With r2SCAN+rVV10, we obtain for a V_Cs⁰ center in cesium gallium antimonide (Cs6GaSb3) [P2_1/m, no. 11] (Wyckoff 2e, x = 0.74, y = 0.25, z = 0.22, cesium-rich growth conditions) a formation energy of 1.32 eV. With HSE06, we obtain for layered perovskite Ca3O7Ti2(110) surface (terminated by O (out of CaO) over Ca (out of CaO) and O, from the bulk band edges) an ionization potential of 6.86 eV.